First-principles data

With DFT-r2SCAN, we obtain for an O atom (neighbours Ga at 1.83 Å (which has 4 O), Zn at 1.93 Å (4 O), Zn at 1.95 Å (4 O)) in InGaZnO₄ (amorphous, low density, 5.24 g/cm³) (melt-quench model no. 8, without defects) (remark: not checked against measurements; a learned potential made the glass) an O 1s XPS binding energy shift (initial-state approximation) referenced to the mean of all O sites in the defect-free film of -0.14 eV.